- Zr6B2CS3 (P-1), Br substituting for S (site 1 of 2), 1 in 9: r2SCAN meta-GGA density of states within about 0.4 eV of the Fermi level 0.315 states/eV per atom
- (001) Zr6N2O surface (No. 58), 14.6 Å slab: r2SCAN meta-GGA surface energy 2.24 J/m2
- ScTe (scandium monotelluride) (No. 194), Mn substitutional on Sc, 1 of 16 replaced: r²SCAN+rVV10 substitution energy 1.73 eV
- titanium vanadium silicide (Ti2VSi6) (No. 21), neutral Ti vacancy defect, vs. pure elements, 36 atoms/cell: BEEF-vdW (remark: doubtful: it includes the strain energy of another functional's geometry) formation energy 3.90 eV
- Ba2InSbSe5 (P21), Cl substituting for Se (next to 1 In and 2 Sb), 1 in 20: HSE06 hybrid DFT (remark: doubtful: it includes the strain energy of another functional's geometry) substitution energy -0.19 eV
- TaMn5Al4 intermetallic (No. 123), (101)-oriented surface, 11.7 Å slab: HSE06 hybrid DFT calculated band gap 0.00 eV
- tantalum germanide (Ta3Ge2) (No. 127), (100)-oriented surface, 6.8 Å slab: HSE03 work function 4.48 eV
- Rh3Pd intermetallic (No. 139), (100)-oriented surface, 3.8 Å slab: TASK density of states within about 0.2 eV of the Fermi level 2.096 states/eV per atom
- willemite (zinc silicate): HSE06 hybrid DFT calculated band gap 4.83 eV; vs lab value: band gap = 5.4 eV (willemite)
- sodium magnesium indium selenide (NaMg2InSe4) (No. 121), (100)-oriented surface, 6.2 Å slab: PET-MAD-S 1.6 (machine-learned potential) surface energy 0.63 J/m2
- Fe3Ni2Cu (C2): DFT (PBEsol) volume 10.9 Å³/atom
- ordered RbLiZnTe1.5S0.5 (No. 5): MACE-MPA-0 (machine-learned potential) bulk modulus 19 GPa